Simulation summary

copper (Cu) (#225), tin impurity atom on the (111) facet, unreconstructed, with the B step (close-packed, with a triangular microfacet), on the vicinal (332) surface with terraces 11.7 Å wide, one Sn per 7.6 Å of step, with Sn in place of a top-layer Cu atom at the step's foot / PBEsol (remark: converged only to about 0.04 eV) / ΔΦ relative to the clean surface: 0.08 eV